DFT results

| compound | space group | case | theory | remark | result |
|---|---|---|---|---|---|
| TiW17Se36 | P-6m2 | - | HSE06+D3 | the magnetic order is undecided | magnetic moment 0.02 μB per atom |
| AlZr4N3 | P63/mmc | - | r2SCAN | - | energy of the cheapest swap of two unlike atoms 3.20 eV |
| TeS2 | R-3m | interstitial H | the study of a defect (r2SCAN+rVV10, against HSE06's band edges) | - | defect's formation energy in mid-gap, under the growth that favours it -0.02 eV |
| BeCN2 | I-4m2 | - | DD-RSH-CAM | - | theoretical excess of the least direct gap over the band gap by DD-RSH-CAM 0.42 eV |
| Co3O4 (100) | Fd-3m | - | RPBE | - | adsorption energy of H by RPBE -0.93 eV; adsorption energy of Cl by RPBE -1.00 eV; adsorption energy of H less that of Cl by RPBE 0.08 eV |
| Li4TaNb3O12 | R3 | N-on-O substitution | r2SCAN, against HSE06's band edges | - | peak of the defect's emission 1.83 eV; defect's classical barrier to capture 0.68 eV |
| SrAg2Se2 | P-3m1 | - | the study of doping limits (r2SCAN+rVV10, against HSE06's band edges) | - | n-type doping limit below the conduction-band bottom 0.25 eV; p-type doping limit above the valence-band top 0.12 eV; lower doping limit 0.12 eV |
| ScMg2 | Cmcm | - | r2SCAN | - | formation energy -0.02 eV per atom |